| formula | space group | case | functional | remark | work function [eV] |
|---|---|---|---|---|---|
| GdRhSi | Pnma | (110) surface, 7.3 Å film | HISS | - | 3.5 |
| Zr₃SiN | #63 | (100) face, film 6.9 angstroms in thickness | DFT (LDA) | - | 3.5 |
| dinickel silicide (Ni₂Si) | - | thin film exposing the (100) face, t ≈ 8 Å, outermost Ni atoms replaced with Pt | DFT-r2SCAN | - | 5.1 |
| Mg₅AgIn₄ | #123 | (110) face, film 9.2 angstroms in thickness | DFT (LDA) | - | 3.8 |
| BaIrAs2 | Cmcm | (001) surface, 4.5 Å film | HSEsol | doubtful | 2.9 |
| Cu2Sn3 | P63/mmc | (0001) surface, 12.6 Å film | DFT-r2SCAN | - | 4.3 |
| HfPtPd2 | I4/mmm | (100) surface, 7.9 Å film | DFT-r2SCAN | - | 4.3 |
| Pd₆AuIn₅ | #71 | (001) face, film 6.8 angstroms in thickness | DFT-PBEsol | - | 4.5 |
| Ba₂AuO₄ | #139 | (001) face, film 6.4 angstroms in thickness | HSE12s | - | 3.2 |
| BaPdSi₃ | #107 | (100) face, film 4.4 angstroms in thickness | HISS | - | 3.5 |
| W₃GeSi₅ | - | thin film exposing the (110) face, t ≈ 9 Å, outermost Ge atoms replaced with Sn | DFT-r2SCAN | - | 4.3 |
| YSc2Al | P4mm | (110) surface, 11.7 Å film | BEEF-vdW | - | 3.3 |